First-principles data

Ce2N2S (P-3m1) was studied in DD-RSH-CAM, where its calculated VBM–CBM gap equals 2.44 eV.
Within sX-LDA, Mg2Zn3HgO6 (C2) is found to have a calculated VBM–CBM gap of 1.90 eV.